First-principles data

compound & symmetry & system & method & remark & result \\
\hline
tetragonal FeCo5Ni2(100) surface & No. 139 & 3.5 Å film & PBEsol+SOC & - & magnetic moment 1.69 μ_B/atom \\
orthorhombic ordered Ga0.75Al0.25P & No. 24 & neutral V(P) (next to 4 Ga), 32-atom cell, from the pure elements & MS1 & doubtful: it includes the strain energy of another functional's geometry & E_form 3.77 eV \\